First-principles data

monoclinic Ca₄AlCo₃O₁₀ (Cm)
functional: PBEsol
net moment: 0.33 μB per atom

hexagonal Mn₂Ge (P6₃/mmc), (0001) biaxial strain, ε∥ = +1%, ε⊥ = 0
functional: LDA
net moment: 1.75 μB per atom